First-principles data

| compound | space group | case | functional | remark | result |
|---|---|---|---|---|---|
| monoclinic CsRb2InBr3Cl | Pm, no. 6 | under biaxial strain of +1.6% in the (001) plane, other dimensions fixed | DFT-PBEsol | - | computed band-gap energy 3.13 eV |
| L12 Pt3Sn | - | under biaxial strain of -1% in the (001) plane | MS0 | - | computed band-gap energy 0.00 eV |
| tetragonal calcium palladium phosphide CaPd2P4 | I4/mmm, no. 139 | - | HISS | - | computed band-gap energy 0.00 eV |
| orthorhombic Ba3GeS3O2 | Cmm2, no. 35 | - | r2SCAN+D3(BJ) | - | conduction-band effective mass 0.77 m_0 |
| trigonal Ti2Sn3S4Se6 | P3m1, no. 156 | - | PET-OMat-S+D3(BJ) (machine-learned potential) | without LO-TO splitting | highest Γ-point phonon frequency 340 cm^-1 |
| trigonal sodium tin arsenide NaSnAs | P3m1, no. 156 | - | DFT-r2SCAN | - | atomic volume 27.5 A^3/atom |
| trigonal HfWS2Te2 | P3m1, no. 156 | - | DFT-HSE06 | - | computed band-gap energy 0.00 eV |
| tetragonal Rb2Ba2AsSb | P4mm, no. 99 | - | PET-MAD-S 1.6 (machine-learned potential) | - | second-order elastic constant C11 28.36 GPa; second-order elastic constant C12 1.81 GPa; second-order elastic constant C13 10.92 GPa; second-order elastic constant C33 26.00 GPa; second-order elastic constant C44 0.14 GPa |
| orthorhombic Ti3RuPt2Fe3Al3 | Imm2, no. 44 | - | PET-OMat-S (machine-learned potential) | - | atomic volume 13.5 A^3/atom |
| hexagonal LaPdAl intermetallic | P-6m2, no. 187 | - | DFT-PBEsol | without LO-TO splitting | highest Γ-point phonon frequency 280 cm^-1 |
| monoclinic barium strontium calcium selenide Ba2SrCaSe4 | P2/m, no. 10 | with the lattice vectors of Ba2SrCaTe4 | DFT-r2SCAN | - | avg. NN distance rNN 3.355 Å; mean bond length between the Se site and its 6 nearest neighbours 3.405 Å |
| rhombohedral Cd3ZnSe2Te2 | R3m, no. 160 | - | r2SCAN+SOC | - | computed band-gap energy 0.43 eV |
| monoclinic Ta4Te5Se3 | Cm, no. 8 | - | r2SCAN+D3(BJ) | - | atomic volume 25.4 A^3/atom |
| LiSc2BiO6 | R3 | at 8 GPa | DFT-HSE06 | - | atomic volume 11.4 A^3/atom |
| trigonal magnesium orthotitanate | P-3m1, no. 164 | - | DFT-PBEsol | - | atomic volume 11.3 A^3/atom |
| MgV2O6 | C2/m | +1.6% biaxial strain in the (001) plane | DFT-r2SCAN | doubtful: this method may have relaxed the cell to another structure than the given one | strain energy Es 0.938 meV atom⁻¹; average of the two in-plane principal stresses (tension taken as positive) 0.783 GPa |
| monoclinic BaSbO3 | C2/m, no. 12 | - | MACE-MPA-0 (machine-learned potential) | - | ΔHf -2.17 eV per atom |
| CaPbSO6 | P312 | - | DFT-r2SCAN | - | lowest zone-center optical phonon frequency (negative if imaginary) 60.68 cm^-1 |
| SrMgAu2Ge2 | P-3m1 | - | PET-OMAD-S (machine-learned potential) | - | lowest zone-center optical phonon frequency (negative if imaginary) 51.39 cm^-1 |
| tetragonal Pd4Ag3 intermetallic | I4/mmm, no. 139 | with the lattice vectors of Au4Ag3 | DFT (LDA) | - | computed band-gap energy 0.00 eV |
| rhombohedral AgGeP | R3m, no. 160 | - | DFT-HSE06 | without LO-TO splitting | highest Γ-point phonon frequency 428 cm^-1 |
| tetragonal Rb2MnCl4Br2 | I4/mmm, no. 139 | - | DFT-PBEsol | - | G_Hill 7.37 GPa; modulus of elasticity (Hill average) 18.69 GPa; second-order elastic constant C11 24.79 GPa; second-order elastic constant C12 6.52 GPa; second-order elastic constant C13 9.94 GPa; second-order elastic constant C33 18.82 GPa |
| monoclinic SnGeSe4 | C2/m, no. 12 | under biaxial strain of +1.5% in the (100) plane | r2SCAN+D3(BJ) | - | strain energy Es 4.738 meV atom⁻¹; average of the two in-plane principal stresses (tension taken as positive) 2.005 GPa |
| monoclinic AgHg2InSe2S2 | Cm, no. 8 | - | MS0 | - | ΔHf -0.28 eV per atom |